First-principles data

crystal; space group; system; functional; result
FePt; -; (110)-oriented slab, about 8 Å thick; DFT (PBE); magnetic moment 1.7 μB per atom
Hg2STe; R3m; -; DFT (PBEsol); theoretical band gap Eg 0.0 eV